## Mg2RhPd9 [P4/mmm]
DFT-r2SCAN results
number of 4d electrons per rhodium atom in filled states: 8.2
occupied Rh 4d band center relative to the Fermi level: -2.37 eV
number of 4d electrons per palladium atom in filled states: 9.4
occupied Pd 4d band center relative to the Fermi level: -2.63 eV

## CoGaBrCl4 [P-1]
r2SCAN+U+rVV10 results
number of 3d electrons per cobalt atom in filled states: 7.2
mean energy of the filled cobalt 3d states measured from the valence band edge: -3.45 eV
number of 4s electrons per gallium atom in filled states: 0.9
mean energy of the filled gallium 4s states measured from the valence band edge: -8.42 eV
number of 4p electrons per gallium atom in filled states: 1.5
number of 4p electrons per bromine atom in filled states: 5.5

## LaNiRhGa [R3m]
DFT-r2SCAN results
number of 4d electrons per rhodium atom in filled states: 8.4
occupied Rh 4d band center relative to the Fermi level: -2.55 eV
number of 4s electrons per gallium atom in filled states: 1.2
occupied Ga 4s band center relative to the Fermi level: -7.17 eV
number of 4p electrons per gallium atom in filled states: 2.2
occupied Ga 4p band center relative to the Fermi level: -2.97 eV

## K3PaGe2O8 [P-3m1]
DFT-r2SCAN results
number of 4s electrons per germanium atom in filled states: 0.6
mean energy of the filled germanium 4s states measured from the valence band edge: -7.49 eV
number of 4p electrons per germanium atom in filled states: 1.0
mean energy of the filled germanium 4p states measured from the valence band edge: -3.84 eV
number of 2p electrons per oxygen atom in filled states: 4.9
mean energy of the filled oxygen 2p states measured from the valence band edge: -2.43 eV

## Cu3Au6Ga2 [P-1]
DFT-r2SCAN results
number of 4p electrons per gallium atom in filled states: 2.5
occupied Ga 4p band center relative to the Fermi level: -4.34 eV

## SrAgGaSn2 [I-4m2]
DFT-r2SCAN results
number of 5s electrons per tin atom in filled states: 1.4
occupied Sn 5s band center relative to the Fermi level: -7.91 eV
number of 5p electrons per tin atom in filled states: 3.2
occupied Sn 5p band center relative to the Fermi level: -3.02 eV

## Ti3Cu2In2 [Cmmm]
DFT-r2SCAN results
number of 5p electrons per indium atom in filled states: 2.6
occupied In 5p band center relative to the Fermi level: -3.04 eV

## Zr3SnO4F6 [Fm-3m]
DFT-r2SCAN results
number of 4d electrons per zirconium atom in filled states: 1.6
mean energy of the filled zirconium 4d states measured from the valence band edge: -5.36 eV
number of 5s electrons per tin atom in filled states: 1.9
mean energy of the filled tin 5s states measured from the valence band edge: -4.40 eV
number of 5p electrons per tin atom in filled states: 0.7
mean energy of the filled tin 5p states measured from the valence band edge: -4.71 eV

## Hf3Pd5 [P4/mmm]
DFT-r2SCAN results
number of 5d electrons per hafnium atom in filled states: 2.8
occupied Hf 5d band center relative to the Fermi level: -2.77 eV
number of 4d electrons per palladium atom in filled states: 9.2
occupied Pd 4d band center relative to the Fermi level: -3.53 eV

## Hf3Co2Rh [Cmmm]
DFT-r2SCAN results
number of 5d electrons per hafnium atom in filled states: 3.1
occupied Hf 5d band center relative to the Fermi level: -2.79 eV
number of 3d electrons per cobalt atom in filled states: 7.7
occupied Co 3d band center relative to the Fermi level: -2.60 eV
number of 4d electrons per rhodium atom in filled states: 8.2
occupied Rh 4d band center relative to the Fermi level: -3.52 eV

## LuCu6O8I [Fm-3m]
DFT-r2SCAN results
number of 5p electrons per iodine atom in filled states: 5.6
occupied I 5p band center relative to the Fermi level: -2.43 eV
number of 2p electrons per oxygen atom in filled states: 5.0
occupied O 2p band center relative to the Fermi level: -4.18 eV

## Y2AgSn3 [Fmmm]
DFT-r2SCAN results
number of 4d electrons per yttrium atom in filled states: 2.2
occupied Y 4d band center relative to the Fermi level: -2.35 eV
number of 4d electrons per silver atom in filled states: 9.8
occupied Ag 4d band center relative to the Fermi level: -5.46 eV
number of 5s electrons per tin atom in filled states: 1.4
occupied Sn 5s band center relative to the Fermi level: -7.89 eV